With HISS, we obtain for SnPtGe (F4̄3m, No. 216) a calculated energy gap of 0.00 eV.

Calculations on a neutral vacancy on the hafnium sublattice in Hf₂NbAg (P4/mmm, No. 123) (calculated in a cell of 32 atoms) with HSEsol yield an electronic DOS in a window of about ±0.4 eV centered on the Fermi energy of 0.798 states/eV per atom.

With HSE06 hybrid DFT, we obtain for a (100)-oriented inverse perovskite Ba₃GeO surface (Pnma, No. 62) (3.8 Å thick) (remark: doubtful: it includes the strain energy of another functional's geometry) a γ_surf of 0.50 J/m².

With MACE-MPA-0 (machine-learned potential), we obtain for Hf2NiAs (P21/m) a volume per atom of 17.1 Å³/atom.

Calculations on a neutral vacancy on the copper sublattice (next to 8 Au and 6 Cu) in MgAu₅Cu₄ (P4/mmm, No. 123) (calculated in a cell of 40 atoms) with r2SCAN meta-GGA yield an electronic DOS in a window of about ±0.4 eV centered on the Fermi energy of 0.280 states/eV per atom.

With optB88-vdW, we obtain for In2TeSe (R-3m) an electronic DOS in a window of about ±0.4 eV centered on the Fermi energy of 0.482 states/eV per atom.

With r2SCAN meta-GGA, we obtain for a (100)-oriented CaRuAsF surface (P4/nmm, No. 129) (12.1 Å thick) an avg. NN distance rNN of 2.353 Å, a slab thickness between the outermost nuclei of 10.37 Å and a closest atom–atom distance of 2.286 Å.

With MACE-MPA-0 (machine-learned potential), we obtain for YSi₂TaO₈ (I4̄m2, No. 119) a compression modulus of 194 GPa.

With r2SCAN+SOC, we obtain for chlorine on the bromine site (site 2 of 2) in Rb₂TaF₂Br₄ (C2/m, No. 12) (1 of 16 replaced) an electronic DOS in a window of about ±0.4 eV centered on the Fermi energy of 0.297 states/eV per atom.

Calculations on the (110) surface of Ba5Mg (P4/mmm) (6.1 Å film) with HISS (remark: doubtful) yield an electronic DOS in a window of about ±0.2 eV centered on the Fermi energy of 1.048 states/eV per atom.

With DFT (PBEsol), we obtain for PdTeSe (P2₁/m, No. 11) an electronic DOS in a window of about ±0.4 eV centered on the Fermi energy of 0.461 states/eV per atom.

With r2SCAN meta-GGA, we obtain for NpRh₂Ge₂ (I4/mmm, No. 139) a net spin moment of 0.88 μB/atom.

With DFT (PBEsol), we obtain for Ga substituting for Ge in YAlGeO5 (Pbam) (1 in 4) a net magnetic moment of the simulation cell (spin only) of 0.971 μ_B and a largest atomic spin magnetic moment of 0.145 μ_B.

With r2SCAN meta-GGA, we obtain for a (001)-oriented Sr₂Ag surface (C2/m, No. 12) (15.0 Å thick) a γ_surf of 0.49 J/m².

With HSEsol+SOC, we obtain for a (110)-oriented LaYPdCu surface (F4̄3m, No. 216) (5.0 Å thick) an electronic DOS in a window of about ±0.2 eV centered on the Fermi energy of 0.649 states/eV per atom.

With DFT (PBEsol), we obtain for a (101̄0)-oriented Sc₄Ru₃Ga surface (R3̄m, No. 166) (6.5 Å thick) an electronic DOS in a window of about ±0.2 eV centered on the Fermi energy of 0.673 states/eV per atom.